First-principles data

Q: What does r²SCAN+rVV10 give for a superlattice of alternating (001) layers of anatase TiO2 and SiO2 (2/2 cation-layer repeat, stress σ = 0, SG P21/m, ideal anatase axes, a ≤ b) (remark: not checked against measurements)?
A: The unit cell parameter a is 3.519 angstrom, the b-axis length is 3.592 angstrom, the unit-cell edge length c is 9.322 angstrom, the V/f.u. is 29.36 Å3 and the largest deviation of α, β or γ from 90° is 4.4 deg.

Task: estimate the r²SCAN+rVV10 result for the etch reaction 1/2 Y2O3(s) + 3 HCl(g) + NH3(g) → YCl3(NH3)(g) + 1.5 H2O(g) of bulk Y2O3 [Ia-3].
Answer: overall reaction energy per atom removed -0.32 eV